- CaPtSn intermetallic (P4/nmm): HISS (remark: without LO-TO splitting) top optical phonon 201 cm⁻¹
- B2 F10 Li1 Na3 (C2/m): PBEsol bulk modulus 28 GPa
- BeCd3S2Se2 (R3m), -0.5% biaxial strain in the (10-10) plane: PBEsol calculated band gap 0.83 eV
- ordered Sn0.5Ge1.5O3 (R3), pressure: 0.5 GPa: r2SCAN+rVV10 lattice constant a 5.027 Å, lattice constant c 19.16 Å, density 5.137 g/cm³, mean distance to the nearest neighbour 1.931 Å, shortest distance from Ge to its first shell of neighbours 1.902 Å, longest distance from Ge to its first shell of neighbours 1.975 Å
- NbNi4 (I4/m), on the lattice of NbPt4: MS2 density of states within about 0.2 eV of the Fermi level 1.648 states/eV per atom
- C1 Mg1 N2 (R-3m), uniaxially strained by -2% along [11-20]: HSE06 calculated smallest direct gap 5.961 eV
- InAlPSb (R3m), +1.2% uniaxial strain along [1-100]: HSE06 calculated smallest direct gap 0.190 eV, energy relative to the unstrained cell 1.154 meV/atom, uniaxial stress, positive in tension 1.116 GPa
- WMo3N4 (Cmm2): OFR2 volume 10.1 Å³ per atom
- copper aluminum tin selenide (CuAlSnSe4) (I-4), (001) biaxial strain, ε = +2%: r2SCAN energy relative to the unstrained cell 3.090 meV/atom, mean in-plane stress, positive in tension 0.948 GPa
- aluminum tantalum oxide (AlTaO4) (Cmmm): TASK calculated band gap 3.06 eV
- B2 C8 Hg1 N8 (P-3m1), (0001) biaxial strain, ε = +1.5%: HSE06+D3 (remark: without LO-TO splitting) top optical phonon 2413 cm⁻¹
- cesium cobalt sulfide (CsCoS2) (Immm), uniaxially strained by -1.2% along [001]: PBEsol+DMFT largest lasting moment of a d shell in the paramagnet 0.685 μB, largest instantaneous moment of a d shell 1.669 μB, mass enhancement of the quasiparticles 1.653